Compound	Symmetry	Case	Method	Remark	Adsorption energy per H atom relative to ½ H2 (negative = bound, no ZPE) [eV]
NbP	I41md	free-standing 1.09 nm thick (112) film, 10 atomic layers, unlike faces with the top one Nb-terminated, with 3.4 H atoms/nm² adsorbed in an ordered layer on the top face	PBEsol on rescaled r2SCAN geometries	not checked against measurements	-0.98
Pt	Fm-3m	free-standing 1.13 nm thick (111) film, 5 atomic layers, with 7.5 H atoms/nm² adsorbed in an ordered layer on the top face	RPBE on rescaled PBEsol geometries	not checked against measurements	-0.30